formula & system & theory & remark & result \\
\hline
decomposition of *RhCl(CO)$_2$ to *RhCl(CO) and *CO on NH-modified Rh(111) (NH coverage 6.0 nm⁻²) & surface cell area 1.01 nm² & harmonic transition-state theory on optB88-vdW//rev-vdW-DF2 & the same calculation in rev-vdW-DF2 missed its lab check on clean surfaces' barriers; the layer rearranges into a higher form than its reference, and a lower one may exist; may be too fast, as any rise to the separated fragments isn't counted & log10 of the forward rate constant in s⁻¹ at 200 °C 8.9; log10 of the forward rate constant in s⁻¹ at 300 °C 9.6; log10 of the forward rate constant in s⁻¹ at 400 °C 10.1; log10 of the reactive sticking probability at 300 °C, assuming no blocking by the layer 0.0 \\
elementary step SiC* -> C* + Si* on the Mo(321) surface & - & harmonic transition-state theory on rev-vdW-DF2 & this method missed its lab check on barriers & log10 of the forward rate constant in s⁻¹ at 200 °C 6.0; log10 of the forward rate constant in s⁻¹ at 300 °C 7.2; log10 of the forward rate constant in s⁻¹ at 400 °C 8.0; log10 of the reverse rate coefficient in s⁻¹ per surface site at 300 °C, for unit coverages of the reacting species 7.3 \\
elementary step CH$_3$O* + * → HCHO* + H* on Ru(0001) & - & harmonic transition-state theory on r2SCAN+rVV10//rev-vdW-DF2 & the same calculation in rev-vdW-DF2 missed its lab check on barriers & log10 of the forward rate constant in s⁻¹ at 200 °C 6.7; log10 of the forward rate constant in s⁻¹ at 300 °C 7.7; log10 of the forward rate constant in s⁻¹ at 400 °C 8.5; log10 of the reverse rate coefficient in s⁻¹ per surface site at 300 °C, for unit coverages of the reacting species 6.7 \\
reaction of adsorbed cyclo[C(CHCH)CCHCHCH] with adsorbed O to adsorbed cyclo[C(CCH)CCHCHCH] and OH on Ir(211) & - & harmonic transition-state theory on rev-vdW-DF2 & this method missed its lab check on barriers & log10(k$_f$/s⁻¹) at 200 °C, per site at unit coverages -7.6; log10(k$_f$/s⁻¹) at 300 °C, per site at unit coverages -3.9; log10(k$_f$/s⁻¹) at 400 °C, per site at unit coverages -1.2; log10 of the reverse rate coefficient in s⁻¹ per surface site at 300 °C, for unit coverages of the reacting species -4.6 \\
Al–F scission on Al/Ni-terminated NiAl(110) (*Al(CH$_3$CH(CH$_2$)CH$_3$)F → *Al(CH$_3$CH(CH$_2$)CH$_3$) + *F) & - & harmonic transition-state theory on RPBE//rev-vdW-DF2 & - & log10 of the forward rate constant in s⁻¹ at 200 °C 6.5; log10 of the forward rate constant in s⁻¹ at 300 °C 7.6; log10 of the forward rate constant in s⁻¹ at 400 °C 8.4; log10 of the reverse rate coefficient in s⁻¹ per surface site at 300 °C, for unit coverages of the reacting species 12.5 \\
the reaction MoBr2* + H* → MoBr* + HBr* on Mo/N-terminated β-Mo2N(001) & - & harmonic transition-state theory on rev-vdW-DF2 & this method missed its lab check on barriers; the program warned about an electronic state; only an estimate, as no saddle converged & log10(k$_f$/s⁻¹) at 200 °C, per site at unit coverages -13.5; log10(k$_f$/s⁻¹) at 300 °C, per site at unit coverages -8.9; log10(k$_f$/s⁻¹) at 400 °C, per site at unit coverages -5.7; log10 of the reverse rate coefficient in s⁻¹ per surface site at 300 °C, for unit coverages of the reacting species 10.5 \\
cyclo[CH$_2$CH$_2$CHCHCH$_2$CHCHCH]* → cyclo[CH$_2$CHCHCHCH$_2$CHCHCH]* + H* on Al-terminated θ-CuAl$_2$(001) & - & harmonic transition-state theory on rev-vdW-DF2 & this method missed its lab check on barriers & log10 of the forward rate constant in s⁻¹ at 200 °C 2.0; log10 of the forward rate constant in s⁻¹ at 300 °C 3.9; log10 of the forward rate constant in s⁻¹ at 400 °C 5.3; log10 of the reverse rate coefficient in s⁻¹ per surface site at 300 °C, for unit coverages of the reacting species 4.7 \\
scission of surface-bound CH$_3$C(CH)NC(CH$_3$)(O)O into surface-bound CH$_3$C(CH)N and CH$_3$C(O)O on Cu(111) & - & harmonic transition-state theory on optB88-vdW//rev-vdW-DF2 & the same calculation in rev-vdW-DF2 missed its lab check on barriers & log10 of the forward rate constant in s⁻¹ at 200 °C 9.9; log10 of the forward rate constant in s⁻¹ at 300 °C 10.5; log10 of the forward rate constant in s⁻¹ at 400 °C 10.9; log10 of the reverse rate coefficient in s⁻¹ per surface site at 300 °C, for unit coverages of the reacting species 1.8 \\
scission of surface-bound C$_2$H$_6$ to 2 surface CH$_3$ on the silicon-terminated (112) facet of tetragonal MoSi$_2$ & - & harmonic transition-state theory on rev-vdW-DF2 & this method missed its lab check on barriers & log10 of the forward rate constant in s⁻¹ at 200 °C -9.3; log10 of the forward rate constant in s⁻¹ at 300 °C -5.4; log10 of the forward rate constant in s⁻¹ at 400 °C -2.7; log10 of the reverse rate coefficient in s⁻¹ per surface site at 300 °C, for unit coverages of the reacting species -15.5; log10 γ at 300 °C, γ = reaction probability per gas-surface collision -17.5 \\
elementary step *Al(CH$_3$CH(CH$_2$)CH$_3$)Br → *Al(CH$_3$CH(CH$_2$)CH$_3$) + *Br on the Al termination of Al$_3$Ti(110) & - & harmonic transition-state theory on r2SCAN+rVV10//rev-vdW-DF2 & the same calculation in rev-vdW-DF2 missed its lab check on barriers & log10 of the forward rate constant in s⁻¹ at 200 °C 10.4; log10 of the forward rate constant in s⁻¹ at 300 °C 10.8; log10 of the forward rate constant in s⁻¹ at 400 °C 11.0; log10 of the reverse rate coefficient in s⁻¹ per surface site at 300 °C, for unit coverages of the reacting species 12.4 \\
elementary step SiCl$_4$* → SiCl$_3$* + Cl* at the Ni/Si-terminated (111) surface of NiSi & - & harmonic transition-state theory on optB88-vdW//rev-vdW-DF2 & the same calculation in rev-vdW-DF2 missed its lab check on barriers & log10 of the forward rate constant in s⁻¹ at 200 °C 6.6; log10 of the forward rate constant in s⁻¹ at 300 °C 7.6; log10 of the forward rate constant in s⁻¹ at 400 °C 8.3; log10 of the reverse rate coefficient in s⁻¹ per surface site at 300 °C, for unit coverages of the reacting species -5.7; log10 γ at 300 °C, γ = reaction probability per gas-surface collision -3.9 \\
reaction AlH(Cp)* → Al(Cp)* + H* on Al-terminated RuAl(100) & - & harmonic transition-state theory on r2SCAN+rVV10//rev-vdW-DF2 & the same calculation in rev-vdW-DF2 missed its lab check on barriers & log10 of the forward rate constant in s⁻¹ at 200 °C 4.2; log10 of the forward rate constant in s⁻¹ at 300 °C 5.8; log10 of the forward rate constant in s⁻¹ at 400 °C 7.0; log10 of the reverse rate coefficient in s⁻¹ per surface site at 300 °C, for unit coverages of the reacting species 12.7 \\